crystal, space group, system, theory, remark, result
ZrN, Fm-3m, "W migration by the vacancy mechanism, on Zr's site, paired with a vacancy of Zr, rich limits set by the pure elements or spontaneous vacancies, ignoring other compounds", PBEsol on r²SCAN geometries, the same calculation in r2SCAN missed its lab check; diffusion in real samples may be far faster, activation energy for diffusion including vacancy formation in the zirconium-rich limit 6.90 eV; activation energy for diffusion including vacancy formation in the nitrogen-rich limit 3.93 eV
gaseous MoCp(CO)⁺, -, "triplet, cation of: carbonyl(cyclopentadienyl)molybdenum", ωB97M-V//ωB97X-D3(BJ), -, relative electronic energy of the quintet state (triplet = 0) 0.32 eV
gaseous MoEtCl3⁺, -, "doublet, rearranged, cation of: trichloro(ethyl)molybdenum", ωB97X-D3(BJ), -, distance between the closest pair of molybdenum and carbon atoms 2.016 Å; distance between the closest pair of molybdenum and chlorine atoms 2.170 Å
gas-phase reaction Ag(NEtMe) → Ag(NHMe) + C2H4, -, -, PBE0-D3(BJ), -, "magnitude of the imaginary frequency at the transition state 1904 cm^-1; d_TS(C-H), breaking bond 1.494 Å; d_TS(N-C), breaking bond 1.520 Å; N-H distance of the forming bond at the TS 1.252 Å"
"loss of one H atom from adsorbed CH3CO to the Ir(111) surface, leaving CH2CO* and H*, at a CO precoverage of 7.8 per nm²", -, slab cell with a surface area of 1.03 nm², RPBE//rev-vdW-DF2, "the layer rearranges into a higher form than its reference, and a lower one may exist", energy barrier for the surface reaction from the adsorbed initial state 1.57 eV; activation energy of the reverse reaction from the separately adsorbed products 0.76 eV; difference in gas-referenced transition-state energy between the covered and clean surfaces (covered − clean) 1.31 eV
the gas-phase dissociative ionization e⁻ + TiEtCl3 → TiEtCl2⁺ + Cl + 2 e⁻, -, -, CCSD(T)//ωB97X-D3(BJ), not checked against measurements; some of this molecule's thresholds have a large triples correction, thermodynamic threshold energy at 0 K 11.87 eV
the aqueous cleavage of the Si-N bond of Si(NHSiH3)2F-NHSiH3 (a cluster model of silicon nitride) by water, -, "3 further explicit waters, in pure water, associative path", r²SCAN-D4/SMD//B3LYP-D4, this method missed its lab check, "G_rel of the product complex (25 °C, reference: infinitely separated reactants) -31.5 kJ mol⁻¹"
wurtzite gallium mononitride, -, "vacancy-assisted diffusion of substitutional F on N sites, path: the lowest for long-range travel within one plane, charge +3", DFT (PBEsol), the pair may not be bound; a rival form or path lies close; not checked against measurements, "activation volume for migration (positive when the barrier increases with pressure) 4.2 Å^3; strain derivative of the migration barrier for biaxial strain in the (001) plane (tensile positive) -85 meV/%; minimum strain derivative of the migration barrier over orientations, uniaxial stress along [100] (tensile strain positive) -44 meV/%; largest (most positive) strain coefficient of the migration energy among orientations, under uniaxial tension along [100] -19 meV/%"
the reaction N2H4* → NH2NH* + H* on Ru(0001) precovered with 2.5 acac per nm², -, "1.59 nm² cell, acac: acetylacetonate", harmonic transition-state theory on RPBE//rev-vdW-DF2, "the barrier may be too high, as the path starts above the reactants' lowest state", "200 °C forward rate constant, log10(k/s⁻¹) 5.7; 300 °C forward rate constant, log10(k/s⁻¹) 7.2; 400 °C forward rate constant, log10(k/s⁻¹) 8.3; 300 °C reverse rate constant per site at unit coverages, log10(k/s⁻¹) 0.6"
IGZO (ZnInGaO4), #160, "Li substitutional on Zn, modeled as ordered, q = -1 defects at 1E20/cm³, no phonon scattering by electrons or holes", HSE06 (partly with r²SCAN force constants) + T-matrix and Boltzmann transport, "the same calculation in r2SCAN missed its lab check on dopants that give free carriers; the defect's scattering is probably a little low; the real, disordered material conducts heat much less well", in-plane (⊥ c) lattice thermal conductivity at room temperature 25.0 W/m-K; lattice thermal conductivity along the c axis at room temperature 18.5 W/m-K
GeH4 on the 0.5 ML threefold-O (2×1) precovered Mo(110) surface, -, "intact molecule, surface coverage 0.89 nm^-2", vdW-DF2, "not checked against measurements; at best metastable, as a reacted form is lower in r2SCAN+rVV10", E_ads (negative for stable adsorption) -0.27 eV
"hydroxylated α-Al2O3(0001), with 15.3 bridging OH per nm²", -, "band of the O-H stretch of hydrogen-bonded OH bonded to two Al (one mode per cell) at the reacting site before the step O-H* + Hf(OMe)4 → O-Hf(OMe)3* + MeOH, 1.4 nm² cell", r²SCAN+rVV10, -, ⟨d⟩ of the stretching bonds 0.973 Å; bond-parallel Cartesian force constant k_∥ between the two bonded atoms 43.7 eV/Å²; HB length (H...O) 2.08 Å
gas-phase dissociation InMe(NH2)2⁺ → In(NH2)2⁺ + CH3, -, -, ωB97M-V//ωB97X-D3(BJ), not checked against measurements; a structure keeps a stray imaginary mode, E_diss at 0 K 1.24 eV
isolated Ne⁰–Ga⁰ atom pair, -, "lowest-energy state found, classical scattering from the repulsive branch, as a function of c.m. collision energy", scalar-relativistic MP2, "not checked against measurements; less sure, as one determinant describes the pair poorly", transport cross-section σ_tr at E = 300 eV 1.59 Å²; transport cross-section σ_tr at E = 1000 eV 0.745 Å²; transport cross-section σ_tr at E = 3000 eV 0.339 Å²
"a single Ta adatom on Si(100)-(2×1), with one H on each dimer atom", -, including any reaction with the surface, HSE06+D3(BJ)//r²SCAN+rVV10, "the same calculation in r2SCAN+rVV10 missed its lab check; it reacts with the surface, and a lower structure may well be missing", E_b = E_slab + E_atom − E_slab+atom 4.88 eV
Pca2₁ Hf0.5Zr0.5O2 with 6.25% Ge on the cation sites, -, "-2% biaxial strain relative to the polar phase's (111) plane, lowest-energy orientation for this phase, one Hf15Zr15Ge2O64 SQS cell", r²SCAN+rVV10, -, CN_eff(Ge) 5.4; mean bond length around Ge 1.900 Å; CN_eff(Hf) 6.5; mean bond length around Hf 2.108 Å; CN_eff(Zr) 6.6; mean bond length around Zr 2.124 Å
gaseous SiF3(NHEt), -, -, PBE0-D3(BJ), -, molecular dipole 3.07 D; HOMO eigenvalue -7.79 eV; calculated frontier orbital energy gap 7.40 eV; E_ZPVE 243.8 kJ mol⁻¹; S°_298 388 J/(mol K); harmonic frequency of the mode with the highest IR intensity 955 cm^-1
"CHCHCHCHC(ads) → CCHCHCHC(ads) + H(ads) on NiSi(010) (Ni/Si termination, b < a < c)", -, -, r²SCAN+rVV10//rev-vdW-DF2, not checked against measurements; the surface itself rearranges, "energy change of the surface reaction, each species adsorbed on its own 0.78 eV"
molybdenum monophosphide (MoP), #187, "freestanding nanowire (growth direction [0001], diameter 0.76 nm), wire stoichiometry Mo5P5, 10 atoms in the 1D unit cell", DFT (r2SCAN), "magnetic here, unlike the bulk, perhaps spuriously; functionals differ widely on its moments; another spin state competes", "g(E_F), electronic density of states per atom at the Fermi level 0.311 states/(eV atom)"
C6H6_ads on tungsten (110), -, -, rev-vdW-DF2, -, "d_min(C–W), adsorbate C to surface W 2.20 Å; largest C-C bond length inside the adsorbate 1.47 Å"
unsupported 8-cation-layer Hf0.5Zr0.5O2 (-101) slab cleaved from the monoclinic P21/c phase, -, "Hf/Zr alternating plane by plane, after adsorption of 1 H2O per side per 35 Å² cell", r²SCAN on r²SCAN+rVV10 geometries, the same calculation in r2SCAN+rVV10 missed its lab check, "E_surf (mean of both faces, relative to the crystal and free H2O at 0 K) 0.71 J m⁻²; [E(slab + n H2O) − E(bare slab) − n E(H2O)]/n -1.797 eV"
Σ13 (31-40) twin boundary in WC-type WC, -, -, DFT (r2SCAN), -, "largest interstitial void radius, measured to the nearest nucleus 2.01 Å"
one Ga atom on free-standing monolayer 1H-WS2 with one S vacancy in the upper face, -, where it lands from above, r²SCAN+rVV10, -, Bader charge of Ga 0.41 e; m_Hirshfeld(Ga) 0.06 μB; net spin moment 1 μB; shortest Ga–W distance d_min 3.17 Å
the aqueous cleavage of the Si-O bond of SiF3-OAs(OH)2 (a cluster model of arsenic-doped oxide) by water, -, "3 further explicit waters, in pure water, associative path", ωB97M-V/C-PCM//B3LYP-D4, "this method missed its lab check; in ωB97M-V/SMD it lies below a neighboring minimum, so is no barrier from that side", "G_rel of the 2nd TS (H transfer, 25 °C, reference: reactants at infinite separation) 10.3 kJ mol⁻¹; free energy of the third activated complex (H transfer) relative to the sum of the individual reactant free energies at 25 °C 26.0 kJ mol⁻¹"
gaseous SbH2(NEtMe), -, name: (ethylmethylamido)dihydridoantimony, binary-encounter-Bethe (BEB) theory on Hartree-Fock orbitals with an ωB97M-V threshold, not checked against measurements, ionization rate constant K_iz for Maxwellian electrons at T_e = 2 eV 6.9e-16 m³/s; ionization rate constant K_iz for Maxwellian electrons at T_e = 3 eV 4.5e-15 m³/s; ionization rate constant K_iz for Maxwellian electrons at T_e = 5 eV 2.5e-14 m³/s; ionization rate constant K_iz for Maxwellian electrons at T_e = 10 eV 1.2e-13 m³/s
electron-impact ion-pair formation from gas-phase HOI giving I⁺ and OH⁻, -, -, CCSD(T)//ωB97X-D3(BJ), not checked against measurements, thermodynamic threshold energy at 0 K 10.49 eV
a-Si3N4 with 4.3 NH2/nm² and 4.3 NH/nm², -, "Si2Cl6 adsorbed, in-plane cell area 1.16 nm²", rev-vdW-DF2//r²SCAN+rVV10, not checked against measurements; includes a surface proton's move; one patch of a glass that a learned potential made; the slab has a lower form, molecular ΔE_ads (negative for binding) -1.15 eV
amorphous Si40O40N18C10H14 cell representing SiOCN with 11 at.% H, -, "reaction Si-C + HF → Si-F + H-C of one molecule with one Si-C bond, attack at the Si of one SiO3C1 unit, 1.98 Å bond picked for low final-state energy, leaving C attached to 2 H and 2 Si at 101°, 102° and 140° to this bond", r²SCAN on r²SCAN+rVV10 geometries, not checked against measurements; the glass is a bond-switching model, insertion energy of the intact molecule from the gas phase to a site beside the bond in the empty glass -0.40 eV
zinc-blende AlAs, F-43m, "B on Al's site, neutral", DFT (PBEsol), -, diagonal element of the isotropic on-site force-constant matrix of B 9.8 eV/Å²
rhodium monosilicide (RhSi), #62, Ge substitutional on Rh, DFT (PBEsol), not checked against measurements, "defect formation energy relative to the lowest-energy Ge site at the Rh-rich limit where a native defect becomes spontaneous 5.82 eV; defect formation energy relative to the lowest-energy Ge site at the Si-rich limit where a native defect becomes spontaneous 0.00 eV; E_f − E_f,min for Ge sites at mid-range chemical potentials 2.80 eV"
[MoF4(H2O)2]⁻ dissolved in water, -, "octahedral coordination, spin quartet", B3LYP-D4/C-PCM with no outer waters, -, shortest Mo–F bond length 2.022 Å; longest Mo–F bond 2.049 Å; bond length R(Mo–OH₂) 2.232 Å
molybdenum(III) iodide (MoI3), #193, -, optB88-vdW//rev-vdW-DF2, has imaginary modes; open d shells are described poorly without a U; only collinear orders in a small cell were searched, total magnetic moment per formula unit 0.00 μB; largest atomic magnetic moment 2.02 μB